First-principles data

Q: What does r2SCAN+rVV10 give for SrBi3 (space group C2/m)?
A: The Re εr at 633 nm wavelength is 4.2 and the absorptive part ε2 of the complex permittivity for 633 nm light is 29.